Computed values

## Sr3Ge2As4 [P21/c]
HSE06 with spin-orbit coupling where it matters, over all directions results
me*: 0.68 m_e

## Lu4MgGe4 (010) [Pnma, No. 62]
r2SCAN results
WF: 4.7 eV